First-principles data

amorphous-phase TiSi₂O₆, reaction Ti-O + H2O → Ti-OH + H-O of one molecule with one Ti-O bond, local geometry of one site picked for low-energy transition and final states: 2.18 Å bond from the attacked Ti (6 O ligands) to the leaving O (bound to 3 Ti, angles to the bond 92° and 98°); r2SCAN+rVV10 (remark: barely checked against measurements; a learned potential made the glass; other bonds change too; probably about 0.2 eV too low, to judge by coupled cluster on molecules; the search is unsure in glasses with a metal); transition-state energy (relative to the free gas and the empty glass): -0.59 eV; activation barrier (from the molecule's lowest state beside the bond): 0.51 eV
RuO₂(110)-supported Ru_2 cluster (bare support), lowest-energy geometry found, no chemical reaction with the support; DFT-PBEsol (remark: the same calculation in r2SCAN+rVV10 missed its lab check; rests on an intact structure that is metastable against reacting with the surface; the slab's magnetism may be an artefact); binding energy per atom against isolated adatoms (positive if bound): 0.71 eV; energy to detach one atom as an isolated adatom: 1.42 eV; energy per atom relative to the bulk metal: 2.36 eV; binding energy per atom against free atoms (positive if bound): 5.41 eV
tetragonal RuNb, relaxed using the r2SCAN functional; r2SCAN + spin-orbit coupling (remark: the lattice has imaginary phonons at 295 K in one or more functionals); ballistic conductance per area (across the (001) plane): 1.44 ×10¹⁵ S/m²; ballistic conductance per area (across the (100) plane): 1.26 ×10¹⁵ S/m²; ballistic conductance per area (across the (110) plane): 1.26 ×10¹⁵ S/m²; ballistic conductance per area (across the (101) plane): 1.43 ×10¹⁵ S/m²; ballistic conductance per area (across the (111) plane): 1.41 ×10¹⁵ S/m²
free pair of neutral scandium and rhodium atoms, lowest state found, E(AB) − E(A) − E(B); scalar-relativistic Hartree-Fock (remark: not checked against measurements); interaction energy (0.6 Å apart): 935.6 eV; interaction energy (0.7 Å apart): 535.7 eV; interaction energy (0.8 Å apart): 305.6 eV; interaction energy (0.9 Å apart): 179.7 eV; interaction energy (1 Å apart): 108.8 eV; interaction energy (1.1 Å apart): 66.85 eV
gaseous MoCl4(OtBu)⁻, triplet, anion of: (tert-butoxo)tetrachloromolybdenum; ωB97M-V//ωB97X-D3(BJ) (remark: the singlet is spin-contaminated, so the true gap is probably about twice this); electronic energy of the singlet relative to the triplet: 0.33 eV
β-Si3N4(0001) with 6.0 NH2 and 6.0 NH per nm², C atom (bonded to 3 H and Al; one of 2 alike) of intact adsorbed AlHMe2, coverage 0.67 per nm²; r2SCAN on r2SCAN+rVV10 geometries; Bader charge of C (ground state): -0.68 e; Bader charge of C (with the core hole, counting its charge): -1.34 e; adsorbate's gain of Bader electrons with the core hole (which overstates the charge transfer): 0.08; range of the initial-state C 1s shifts over the like atoms (highest less lowest): 0.08 eV
otherwise bare Si(001)-(2×1), reaction CH3* + H* → CH4(g) (recombinative desorption) at the two atoms of one dimer (Ge-CH3 and Ge-H), surface cell area 2.36 nm²; transition-state theory on r2SCAN+rVV10 (remark: this method missed its lab check on barriers; a higher saddle may lie on the way; other bonds change too; the surface rearranged as it relaxed); log10 of the rate constant of crossing the barrier in s⁻¹ (400 °C): -2.7; log10 of the rate constant of crossing the barrier in s⁻¹ (600 °C): 1.1; log10 of the rate constant of crossing the barrier in s⁻¹ (800 °C): 3.5; log10 of the rate constant of crossing the barrier in s⁻¹ (1000 °C): 5.1
the third intermediate in the aqueous cleavage of the Si-N bond of SiF3-NHSiH3 (a cluster model of silicon nitride) by NH3, 3 further explicit waters, etchant at 1 mol/L, associative path; at this point: adduct; ωB97M-V/SMD//B3LYP-D4; Si-N Wiberg bond order (bond to the leaving group): 0.46; intrinsic atomic orbital charge on the central Si: 1.92 e; intrinsic atomic orbital charge on the leaving N: -0.94 e; Si-O Wiberg bond order (new bond): 0.58